DFT results

Compound  Space group  Case  Method  Formation energy [eV]
Ca3Pd2In3Ge  P31m  neutral In vacancy, 27-atom cell, from the pure elements  DFT-PBEsol  1.46